Calculated properties

- As2Te2Se (space group Immm): vdW-DF-cx E_f 0.02 eV/atom
- orthorhombic NbNiB4 (space group Cmmm, No. 65): r2SCAN E_f -0.33 eV/atom